Ca3Hf2TaN6 (C2/m), Zr substituting for Hf, 1 in 6 by PET-OMat-S (machine-learned potential) -> substitutional energy 0.26 eV
Y5Ge3 (P63/mcm), Ag substituting for Ge, 1 in 12 by r²SCAN -> substitutional energy 2.37 eV
CuBi2O4 (P4/ncc), Mo_Bi, 1 in every 8 substituted by PBEsol (remark: not the ground state) -> substitutional energy -0.84 eV
γ-MoNa2O4, Cr_Mo, 1 in every 4 substituted by r²SCAN (remark: doubtful) -> substitutional energy 1.01 eV
MnLiSb (P4/nmm), Sn_Sb, 1 in every 8 substituted by HSE06 (remark: doubtful: it includes the strain energy of another functional's geometry) -> substitutional energy 1.82 eV
Pb4SSe2Te (R3m), Sb_Pb (next to 3 Se and 3 Te), 1 in every 16 substituted by PBEsol -> substitutional energy 1.09 eV
Al3In4P2As5 (P1), S_As (site 2 of 5), 1 in every 10 substituted by r²SCAN (remark: doubtful) -> substitutional energy 0.23 eV
D03 AlFe3, Sc_Fe (next to 4 Al and 4 Fe), 1 in every 24 substituted by r²SCAN (remark: doubtful) -> substitutional energy 0.42 eV
Al7Cu (Cm), Pb_Al (next to 8 Al and 4 Cu), 1 in every 42 substituted by rMS-RPBEl (remark: doubtful: it includes the strain energy of another functional's geometry) -> substitutional energy 1.31 eV
AlAg2 (P2/m), Mg_Ag (next to 10 Ag and 2 Al), 1 in every 16 substituted by MACE-MPA-0 (machine-learned potential) -> substitutional energy -0.42 eV
Rh2PtCdO6 (Cmmm), S_O (2-fold site), 1 in every 24 substituted by SCAN+rVV10 (remark: doubtful: it includes the strain energy of another functional's geometry) -> substitutional energy 1.99 eV
B2 AlCo, Pb_Al, 1 in every 16 substituted by HSE06 -> substitutional energy 4.47 eV
χ-Co3W, Si_Co, 1 in every 18 substituted by optPBE-vdW (remark: doubtful: it includes the strain energy of another functional's geometry) -> substitutional energy -0.17 eV
AlPd2Ba (R-3m), Zn_Al, 1 in every 8 substituted by r²SCAN -> substitutional energy 0.58 eV
TlKSe3 (Cmc21), Zn_Tl, 1 in every 8 substituted by PBEsol (remark: doubtful) -> substitutional energy 0.75 eV
Zn5Cd3Te8 (Cm), Sb_Te (site 6 of 8), 1 in every 24 substituted by HSE06 (remark: doubtful: it includes the strain energy of another functional's geometry) -> substitutional energy 1.86 eV
Hg2Cd2Se3Te (P1), Bi_Hg (next to 2 Se and 2 Te), 1 in every 8 substituted by r²SCAN -> substitutional energy 1.13 eV
kesterite ZnCu2GeS4 (I-4), Mo_Zn, 1 in every 4 substituted by PBEsol -> substitutional energy 2.19 eV
GaZnAg (I4mm), Cd_Zn, 1 in every 9 substituted by r2SCAN+SOC -> substitutional energy 0.17 eV
Cu4La2MgSi3 (C222), Al_Si (5-fold site), 1 in every 9 substituted by r2SCAN+SOC (remark: doubtful: it includes the strain energy of another functional's geometry) -> substitutional energy 0.69 eV
HgZn2SeTe2 (P3m1), I substituting for Se (next to 4 Zn), 1 in 6 by HSE06 -> substitutional energy 1.18 eV
Y4SeS2 (R-3m), Br_S, 1 in every 8 substituted by PET-OMat-S (machine-learned potential) -> substitutional energy 2.11 eV
hexagonal WC (P-6m2), Au substituting for W, 1 in 18 by LDA (remark: doubtful: it includes the strain energy of another functional's geometry) -> substitutional energy 5.68 eV
Al4IrCaSi2 (P4/mmm), Ta_Ca, 1 in every 4 substituted by PBEsol -> substitutional energy 3.99 eV
AlGaInSb3 (Amm2), Ge_Al, 1 in every 4 substituted by r²SCAN -> substitutional energy 0.37 eV
Mo2VTiN4 (P-6m2), C_N (next to 3 Mo and 3 V), 1 in every 16 substituted by HSE06 (remark: doubtful: it includes the strain energy of another functional's geometry) -> substitutional energy 1.31 eV
bridgmanite (MgSiO3) (Pnma), H_O (4-fold site), 1 in every 24 substituted by r²SCAN -> substitutional energy 7.30 eV
Zn5CdSeTe5 (P3m1), P_Se, 1 in every 4 substituted by r2SCAN+rVV10 (remark: doubtful: it includes the strain energy of another functional's geometry) -> substitutional energy 1.97 eV
δ′-NbN (P63/mmc), W substituting for Nb, 1 in 18 by PBEsol -> substitutional energy 2.05 eV
CrCoMgS4 (Imma), Al_Cr, 1 in every 4 substituted by SevenNet-l3i5 (machine-learned potential) -> substitutional energy -0.71 eV
R-Nb2O5, P_O (next to 3 Nb), 1 in every 30 substituted by r2SCAN+rVV10 -> substitutional energy 6.78 eV
HfSeTe (P3m1), Br_Se (site 1 of 4), 1 in every 16 substituted by rVV10 -> substitutional energy -0.11 eV